RPBE//rev-vdW-DF2 predicts that Ru(acac)3 on the Al-covered Ru(101̄5) surface (Al coverage 5.9 nm⁻²) (1.69 nm² cell, acac: acetylacetonate) (remark: the same calculation in rev-vdW-DF2 missed its lab check on clean surfaces; the clean surface was searched harder than the layer; it binds differently on the clean surface) has a change in adsorption energy relative to the clean surface (positive = weaker binding) of 1.76 eV.